Computed values

hydrogen interstitial close to the amorphous Al2O3/amorphous Si3N4 interface, on the a-Si3N4 side, 2.3 Å from interface 2, bonds: 1 N at charge +1, 1 Al and 1 Si at charge -1; HISS (remark: one site in one model; a metastable level in HSE06; the H stays a proton, with its electrons on the stack's own atoms; the same calculation in HSE06 missed its lab check); transition level above valence band of amorphous Si3N4 (+1/0): 4.33 eV
extra B atom at an interstitial site near the SiO2/Si3N4 interface, 1.1 Å into the amorphous Si3N4 from interface 2, bonded to 1 N + 2 O at charge +3, bonded to 1 N + 1 O + 1 Si at charge -1; r2SCAN (remark: one site in one model; a metastable level in HSE06; includes a wider rearrangement of the stack; the same calculation in HSE06 missed its lab check); transition level above valence band of amorphous Si3N4 (+1/0): 2.07 eV